{"compound": "monoclinic Sn3C2Si", "space_group": "Cm", "method": "PET-OMat-S (machine-learned potential)", "V/N [Å³ per atom]": 20.1}
{"compound": "rhombohedral MgScAlO4", "space_group": "R3m", "system": "at 4 GPa", "method": "DFT (PBEsol)", "wavenumber of the lowest-lying optical phonon at the Brillouin zone centre (negative if imaginary) [1/cm]": 141.4}